First-principles data

## zinc blende AlAs in #216, B_As center, at the chemical-potential limit giving the lowest formation energy, Δμ(B) = -0.09 eV, Δμ(As) = -1.25 eV (elemental references)
r²SCAN with HSE06 band edges results
remark: not checked against measurements
defect formation energy of the 0 charge state for E_F at the valence band edge: 3.19 eV
defect formation energy of the -2 charge state for E_F at the valence band edge: 4.33 eV
formation energy for E_F in the middle of the band gap: 2.24 eV

## 3R-MoS2, Sn_Mo center, at the chemical-potential limit giving the lowest formation energy, Δμ(Sn) = -0.52 eV, Δμ(Mo) = -1.93 eV (elemental references)
r²SCAN+rVV10 with HSE06 band edges results
remark: not checked against measurements
defect formation energy of the +1 charge state for E_F at the valence band edge: 4.08 eV
defect formation energy of the 0 charge state for E_F at the valence band edge: 3.97 eV
defect formation energy of the -1 charge state for E_F at the valence band edge: 4.33 eV
defect formation energy of the -2 charge state for E_F at the valence band edge: 5.25 eV
formation energy for E_F in the middle of the band gap: 3.62 eV

## 3C-SiC, Ni_i center, at the chemical-potential limit giving the lowest formation energy, Δμ(Ni) = -0.49 eV (elemental reference)
r²SCAN with HSE06 band edges results
remark: a lower state may be missing; not checked against measurements
defect formation energy of the +2 charge state for E_F at the valence band edge: 3.34 eV
defect formation energy of the +1 charge state for E_F at the valence band edge: 3.52 eV
defect formation energy of the 0 charge state for E_F at the valence band edge: 4.21 eV
formation energy for E_F in the middle of the band gap: 4.21 eV

## HfO2 in #29, Si_i center, at the chemical-potential limit giving the lowest formation energy, Δμ(Si) = 0 eV (elemental reference)
r²SCAN with HSE06 band edges results
remark: a lower state may be missing; an unsure finite-size correction; not checked against measurements
defect formation energy of the +4 charge state for E_F at the valence band edge: -9.60 eV
formation energy for E_F in the middle of the band gap: 2.57 eV